Calculated properties

We ran r²SCAN on Ba2Mg15Al2 [R-3m] (remark: metallic, and in good metals electrons carry most of the heat) and found that its bulk-to-shear modulus ratio is 1.19, its longitudinal speed of sound is 5.57 km/s, its shear sound velocity is 3.51 km/s, its average sound speed v_avg is 3.86 km/s, its T_Debye is 390 K and its amorphous limit of the lattice thermal conductivity is 0.81 W m⁻¹ K⁻¹.

We ran r²SCAN on layered perovskite K2La2Ti3O10 and found that its first-order pressure coefficient of the electronic gap is 2.8 meV/GPa, its computed volumetric deformation potential of the energy gap is -0.32 eV, its computed derivative of the smallest direct gap with respect to ln V is 0.20 eV and its bulk modulus B is 112 GPa.